| Crystal | Symmetry | Case | Theory | Remark | Result |
|---|---|---|---|---|---|
| WMoSe2Te2 | P-6m2 | - | PBEsol0 | - | calculated E_g 1.79 eV |
| Na2Pb6BiSbO12 | R-3 | - | DFT-PBE | - | density 8.415 g/cm3; mean nearest-neighbour distance 2.200 Å; a-axis length 10.26 Å; lattice constant c 11.77 Å; Pb-site bond length averaged over the 8 nearest neighbours 2.810 Å |
| Mg3SSe2 | I-4m2, no. 119 | - | optB88-vdW | - | ΔH_f -1.49 eV/atom |
| Cu3Fe2CoO6 | C2/m | - | DFT-r2SCAN | - | net magnetic moment μ 1.10 μB per atom |
| Ba2ZrPbO6 | P4/mmm, no. 123 | at 8 GPa | PW91 | - | calculated direct gap E_g,dir 2.261 eV |
| Ga2AlP2As | P3m1, no. 156 | -3.6% isotropic strain within the (0001) plane | GFN1-xTB (tight binding) | - | E_strained − E_unstrained 28.52 meV atom⁻¹; half-trace of the in-plane stress tensor (compression negative) -6.071 GPa |
| ordered Ba0.5Sr0.5HfO3 | P4/mmm, no. 123 | same cell size and shape as BaSrTi2O6 | rSCAN | doubtful | direction-averaged hole mass m_h (harmonic mean) 1.141 m_e |
| Ba2SrHf3O9 | P-3m1, no. 164 | - | MACE-MPA-0 (machine-learned potential) | - | bulk modulus 161 GPa |
| ordered In0.5Ga0.5AlO3 | Cm, no. 8 | +0.5% isotropic strain within the (001) plane | DFT (LDA) | - | V/N 10.2 Å^3/atom |
| HgMnTe2 | P-4m2, no. 115 | -1.5% isotropic strain within the (001) plane | MACE-MPA-0 (machine-learned potential) | - | V/N 34.4 Å^3/atom |
| ordered Ba0.5Ca0.5TiO3 | Pm, no. 6 | at 12 GPa | PET-OMat-S (machine-learned potential) | - | V/N 11.7 Å^3/atom |
| KCo2In9 | P6/mmm, no. 191 | +3% (10-10) biaxial strain, out-of-plane dimension fixed | DFT-PBEsol | - | DOS near E_F (about ±0.4 eV) 0.383 states/eV per atom; E_strained − E_unstrained 13.62 meV atom⁻¹; half-trace of the in-plane stress tensor (compression negative) 3.294 GPa |